DFT results

CaSnF6 (space group Fm-3m) / DFT-HSE06 / calculated minimum direct band gap 8.09 eV